First-principles data

We ran r²SCAN on an O atom (bonded to 1 In and 2 Ga; 2.95 Å from the defect) at an O vacancy (charge 0; the missing O was bonded to 3 Ga; nearest metals Ga at 1.2 Å, Ga at 1.7 Å, Ga at 3.0 Å, Zn at 3.1 Å and Ga at 3.5 Å) in amorphous phase of In-Ga-Zn-O with 1:4:1 cation stoichiometry (remark: such values missed their lab check; a learned potential made the glass) and found that its oxygen-17 quadrupolar coupling C_Q is 2.73 MHz and its quadrupolar asymmetry parameter ηQ is 0.79.
When an N atom (in C8H19HfN2; bonded to 2 C and Hf; accepting an H bond from O) of the adsorbed product of the step O-Hf(NEt2)3* → O-Hf(NEt2)(NEtCHMe)* + HNEt2 (earlier: Hf(NEt2)4 binds at O-H and loses NEt2 as HNEt2) on α-cristobalite SiO2(101) with 4.9 single silanols per nm² (coverage 0.61 per nm²) is calculated with HSE06 ΔSCF on r2SCAN+rVV10 geometries (remark: not checked against measurements; the product may have lower forms), the N 1s CLS referenced to N bonded to 2 C and Hf in free Hf(NEt2)4 molecule is 0.40 eV.
When an O atom (of a hydroxyl; neighbours Ga at 1.84 Å (which has 4 O), Zn at 2.08 Å (4 O); H at 0.981 Å; 0.98 Å from the defect) at interstitial H (charge +1; as a hydroxyl; nearest metals Ga at 2.4 Å, Zn at 2.5 Å, Ga at 3.0 Å, Ga at 3.1 Å and Ga at 3.2 Å) in amorphous Ga-Zn-O with Ga:Zn = 5:1 (broadening width 1 eV, energies corrected to reproduce the experimental peak in ZnO) is calculated with LAK with a full core hole on r2SCAN geometries (remark: such values missed their lab check; a learned potential made the glass), the O K-edge absorption onset at a cross section of 0.25 Mb is 533.97 eV, the intensity-weighted mean energy of the O K-edge absorption (528–548 eV) is 539.10 eV, the photon energy of the 1st of 2 absorption maxima at the oxygen K edge is 537.6 eV and the energy of the 2nd of 2 peaks in the O K-edge XANES is 542.6 eV.
When solute Ca atoms in cubic ScAl₃ (Pm3̄m, #221) (chemical-potential range limited by precipitation of the pure elements or by vacancies forming spontaneously, without other compounds as competing phases) is calculated with optB86b-vdW on r2SCAN geometries (remark: the same calculation in r2SCAN missed its lab check), the activation energy for Al-vacancy-mediated diffusion at equilibrium under Al-rich conditions, referenced to the most stable site is 4.87 eV and the equilibrium activation energy for diffusion by the Al vacancy mechanism, relative to its most stable site (Sc-rich limit) is 1.67 eV.
We ran LAK on r2SCAN geometries on an O atom (bonded to 1 In and 2 Ga; to 2 Ga without the defect; 3.19 Å from the defect) at interstitial H (charge +1; as a hydroxyl; nearest metals Ga at 2.5 Å, In at 2.6 Å, Zn at 2.7 Å, In at 2.8 Å and Ga at 2.8 Å) in amorphous In-Ga-Zn oxide (In:Ga:Zn = 2:3:1) (remark: such values missed their lab check; a learned potential made the glass) and found that its oxygen-17 quadrupolar coupling C_Q is 5.00 MHz.
When one N atom captured by the Mo monovacancy in hexagonal MoP (P6̄m2, #187) (N adjacent to 3 P and 1 Mo, including the cost of creating the vacancy, NH₃ as N source with H₂ as by-product, elemental reservoir for the removed Mo) is calculated with PBEsol on rescaled r2SCAN geometries (remark: not checked against measurements), the solution energy without ZPE correction is 4.87 eV and the energy of solution corrected for zero-point vibrations using r2SCAN frequencies is 4.46 eV.
We ran r2SCAN-D4//ωB97X-D3(BJ) on the initial complex formed between InF₂I and HI in the gas phase before protolytic cleavage to InFI₂ and HF (singlet spin state) (remark: not checked against measurements) and found that its 298 K enthalpy referenced to the isolated reactants is -41.6 kJ/mol.
We ran r2SCAN+rVV10 on the reaction SiH2Cl2(g) + Cl* → H* + SiHCl3(g) (exchange with a surface group; the two bonds swap partners) at a surface Sn atom next to Ge on Cl-covered Ge(001)-2×1 (2.56 nm² cell) (remark: not checked against measurements) and found that its adsorption energy of the reactant before it reacts (negative values mean binding) is -0.27 eV, its net reaction energy including product desorption, from separated reactants to separated products is -0.15 eV, its reaction energy to the adsorbed product state, referenced to the separated reactants, before desorption is -0.46 eV and its desorption energy of the gaseous product is 0.32 eV.
We ran RPBE at r2SCAN's lattice on the N-N pair (Nᵢ–Nᵢ) in w-AlN (charge +1, C1 symmetry, local vibrational mode: the highest of 3, shared by the defect's N and N) and found that its wave number within the harmonic approximation is 1265 cm⁻¹.
We ran HSE on interstitial Ga near the a-Al₂O₃/a-InGa₃Zn₂O₈ interface (5.2 Å inside a-Al₂O₃ from interface 2, O coordination number 4 (q = +3) and 1 (q = +1)) (remark: one site in one model; this method missed its lab check) and found that its effective correlation energy U (negative for negative-U behavior), charge state +2 is -0.53 eV.
We ran r²SCAN on the 9 O atoms (those within 4 Å of the defect) at an O vacancy (charge +2; the missing O was bonded to 1 In and 2 Ga; nearest metals Ga at 2.4 Å, In at 2.5 Å, Ga at 2.5 Å, Zn at 2.9 Å and Zn at 3.3 Å) in amorphous phase of In-Ga-Zn-O with 1:3:2 cation stoichiometry (remark: not checked against measurements; a learned potential made the glass; without the cell's charged background, about 0.2 eV higher per unit of positive charge) and found that its mean initial-state chemical shift in O 1s binding energy with respect to the same sites in the defect-free host is 0.12 eV.
When Ti(NMe2)4 adsorbed on bare θ-TaN(0001), ending in Ta (coverage 1.12 per nm², reacted: split into TiC8H23N4 (on Ta) and H (on Ta), 2 C-H bonds opened and 1 Ti-H bond formed) is calculated with vdW-DF2 (remark: the same calculation in r2SCAN+rVV10 missed its lab check; the surface is metastable, as it has a lower form; other products may be lower), the energy of reactive adsorption from the gas phase, negative for exothermic adsorption is -3.66 eV.
We ran LC-ωPBE-D3(BJ)/SMD//B3LYP-D4 on Si-Si bond cleavage in SiH(NH₂)₂-SiH₃ by HF in aqueous solution (Si-rich SiN_x cluster model) (explicit solvation by 3 further H2O, 1 mol dm⁻³ etchant, by an associative mechanism) (remark: this method missed its lab check) and found that its complexation free energy at 25 °C (reactant complex minus separated reactants) is 1.7 kJ/mol, its free energy of the Si–F bond-forming transition state TS1 relative to the isolated reactants at 25 °C is 7.0 kJ/mol, its G_rel of the 1st intermediate (adduct, T = 25 °C, referenced to separated reactants) is -44.2 kJ/mol, its relative Gibbs energy of the adduct INT2 (25 °C, separated reactants as zero) is 5.4 kJ/mol, its Gibbs energy ΔG of transition state 3 (silicon–oxygen bond formation) at 25 °C with respect to the reactants at infinite separation is 17.0 kJ/mol and its ΔG(separated reactants → adduct IM3) at 25 °C is -65.6 kJ/mol.
When a surface O atom (bonded to 2 Ti, and to Si of the adsorbate; 0.9 Å below the adsorbate-free surface's top heavy atom) beside intact adsorbed SiH2Cl2 on hydroxylated anatase TiO2(001), with 4.7 terminal OH per nm² (coverage 0.78 per nm²) is calculated with HSE06 ΔSCF on r2SCAN+rVV10 geometries (remark: its lab check passed, but had no case like this; the real surface's full reconstruction is left out; partly dissociated, with a bond stretched by over 18%), the BE(O 1s) relative to E_vac of the surface prior to adsorption (single-line experimental calibration) is 536.93 eV and the O 1s BE shift from the substrate signal is 1.17 eV.
We ran harmonic transition-state theory on rev-vdW-DF2 on the reaction Ti(CH3CH(CH3)O)2* → Ti(CH3CH(CH3)O)(CH3C(CH3)O)* + H* on Si/Ti-terminated Ti5Si3(0001) (remark: this method missed its lab check on barriers; the program warned about an electronic state) and found that its log10 kf(200 °C) in s⁻¹ is 10.8, its log10 kf(300 °C) in s⁻¹ is 11.1, its log10 kf(400 °C) in s⁻¹ is 11.4 and its log10 of the reverse reaction rate per site in s⁻¹ at unit coverages and 300 °C is 0.5.
We ran ωB97M-V//ωB97X-D3(BJ) on the homogeneous gas reaction in which NbBr₅ and SiH₂Cl₂ swap ligands to yield NbHBr₄ and SiHBrCl₂ (remark: not checked against measurements) and found that its heat of reaction ΔH at 298 K is -2.1 kJ/mol, its ΔG_rxn (100 °C, 1 bar) is -8.9 kJ/mol, its ΔG_rxn (200 °C, 1 bar) is -10.8 kJ/mol, its ΔG_rxn (300 °C, 1 bar) is -12.8 kJ/mol and its ΔG_rxn (400 °C, 1 bar) is -14.8 kJ/mol.